Computed values

(001) rutile VO$_{2}$ surface (P4$_{2}$/mnm, tetragonal), thickness t = 4.2 Å; DFT (r2SCAN); ionization potential: 5.3 eV
SrCaPBr (P4/mmm), (110) surface, 12.3 Å film; DFT-PBEsol; mean distance to the nearest neighbour: 2.923 Å; distance between the film's outermost nuclei: 9.368 Å; shortest distance between two atoms: 2.922 Å
tolbachite (CuCl$_{2}$), two-dimensional crystal, number of layers: 1; SevenNet-0+D3(BJ) (machine-learned potential); cleavage energy: 0.2 J/m²
InGa2Bi3 (P3m1); DFT-PBE; lattice constant a: 4.642 Å; lattice constant c: 11.41 Å
HfTi2N3 (P-3m1), neutral Hf-on-Ti antisite, 24-atom cell; DFT (r2SCAN); density of states within about 0.4 eV of the Fermi level: 0.349 states/eV per atom
In4AsSb2P (Pm), neutral As-on-Sb antisite (site 2 of 2), 32-atom cell; DFT-PBE; mean outward shift of the defect site's first shell of neighbours: -0.128 Å; largest shift of a host atom: 0.147 Å
(010) Na$_{2}$MnCl$_{4}$ surface (Pbam, orthorhombic), thickness t = 12.0 Å; revPBE; ionization potential: 5.6 eV
BaSr$_{2}$Ti$_{3}$O$_{9}$ (P$\bar{3}$m1, trigonal), $\mathrm{Ru_{Ti}}$ (site 2 of 2), 1-in-6 replacement; r2SCAN+rVV10 (remark: doubtful); net spin moment of the cell: 2 μB; largest spin moment on one atom: 1.115 μB
(110) tetragonal LaC$_{2}$ surface (I4/mmm, tetragonal), thickness t = 5.5 Å; DFT-PBEsol; density of states within about 0.2 eV of the Fermi level: 0.297 states/eV per atom
HfZrTi2N4 (R-3m), neutral N vacancy (next to 3 Hf and 3 Ti), 32-atom cell, from the pure elements; DFT-PBE; defect formation energy: 2.9 eV
MoVS2Se2 (P-6m2), Cl substituting for S, 25% Cl; PBE+D3(BJ); density of states within about 0.4 eV of the Fermi level: 0.281 states/eV per atom; spin polarisation near the Fermi level: -16.58 %; net spin moment of the cell: 0.692 μB; largest spin moment on one atom: 0.659 μB
GaScAl2B2N6 (Cm); PET-OMAD-S+D3(BJ) (machine-learned potential); highest zone-centre vibration of the computed cell: 1023 cm⁻¹
(001) ZrTiO$_{4}$ surface (P2$_{1}$, monoclinic), thickness t = 5.1 Å; MACE-MPA-0 (machine-learned potential); surface energy: 1.9 J/m²
In3PAsSb (Imm2), (100) surface, 4.4 Å film; hybrid DFT (HSE06); ionization potential: 5.2 eV
Fe4Co6MnNi5 (Fmmm); PET-OMat-S (machine-learned potential) (remark: doubtful: the cell and its end members may not have kept one structure); energy of mixing from Fe2Co3Ni3 and Fe2Co3Mn3 in the Pmmm structure: 21.45 meV/atom
TiNiSi$_{2}$, (100)-oriented slab, ≈8-Å-thick layer with the outermost Ti substituted by Zr, indices in the ordered crystal's lattice basis; DFT-PBE; mean distance to the nearest neighbour: 2.412 Å; height between the outermost atoms: 6.010 Å; distance from a replaced site to the nearest atom of the rest of the film: 2.627 Å
(0001) WRu$_{3}$ surface (P6$_{3}$/mmc, hexagonal), thickness t = 6.5 Å; DFT-PBEsol; surface energy: 2.9 J/m²
MnSe (R-3m), Sb substituting for Mn, 1 in 14; DFT-PBE; net spin moment of the cell: 4.053 μB; largest spin moment on one atom: 4.064 μB
AlTaN2O (Cc); DFT-PBE; lattice constant a: 9.955 Å; lattice constant b: 6.105 Å; lattice constant c: 5.454 Å; density: 5.050 g/cm³; mean distance to the nearest neighbour: 1.838 Å; β of the conventional cell: 90.99 °
TaNbN$_{2}$ (P$\bar{6}$m2, hexagonal); PET-OMat-S (machine-learned potential); bulk modulus: 332 GPa
Ge$_{2}$Sc$_{2}$Se$_{5}$ (P$\bar{3}$m1, trigonal), two-dimensional crystal, number of layers: 1; DFT (LDA); ionization potential: 6.2 eV
FeCo2 (P-3m1), (0001) surface, 12.3 Å film; PW91; net moment: 2.0 μB per atom
Au2AlSn (P-6m2); DFT-PBEsol; density of states within about 0.2 eV of the Fermi level: 0.284 states/eV per atom; mean Fermi velocity: 10.78 10⁵ m/s
Ru$_{3}$MnO$_{8}$ (C2/m, monoclinic); DFT-PBE; lattice constant a: 9.024 Å; lattice constant b: 6.097 Å; lattice constant c: 4.514 Å
B2AsSb (R3m), (11-20) surface, 5.3 Å film; DFT-PBEsol; work function: 5.3 eV
SnGeSi$_{2}$O$_{8}$ (C2/m, monoclinic), $\mathrm{V_{Si}}^{0}$, 36-atom cell, μ$_{i}$ = μ$_{i}$(pure element); DFT-PBEsol; defect formation energy: 13.7 eV
In$_{2}$Ga$_{5}$P$_{7}$ (Imm2, orthorhombic); r2SCANh; calculated widest gap near the Fermi level: 2.110 eV; calculated gap between filled and empty levels: 2.110 eV
(11$\bar{2}$0) NaLi$_{5}$P$_{2}$ surface (P3m1, trigonal), thickness t = 6.5 Å; DFT-PBEsol; electron affinity: 2.5 eV
B$_{4}$N$_{3}$P (Cm, monoclinic); DFT-PBE; lattice constant a: 9.114 Å; lattice constant b: 2.734 Å; lattice constant c: 4.794 Å
L10 CuNi (P4/mmm, tetragonal); DFT (r2SCAN); shear modulus (Hill average): 70.52 GPa; Young's modulus (Hill average): 188.9 GPa; energy of mixing from Ni and Cu in the Fm-3m structure: 83.18 meV/atom; Poisson's ratio (Hill average): 0.339; longitudinal speed of sound in a polycrystal: 5.569 km/s; transverse speed of sound in a polycrystal: 2.748 km/s [measured: Cu0.5Ni0.5 (alloy, Fm-3m): Young's modulus 200 GPa (film, homogeneous annealed foil, (111) texture, in-plane, microtensile test)]
Ag$_{5}$Pb$_{2}$O$_{6}$ (P$\bar{3}$1m, trigonal), $\mathrm{V_{O}}^{0}$, periodic cell with 26 atoms; DFT-PBEsol; density of states within about 0.4 eV of the Fermi level: 0.187 states/eV per atom
(100) Ni$_{2}$InBi surface (Pmn2$_{1}$, orthorhombic), thickness t = 4.0 Å; DFT (r2SCAN); density of states within about 0.2 eV of the Fermi level: 0.729 states/eV per atom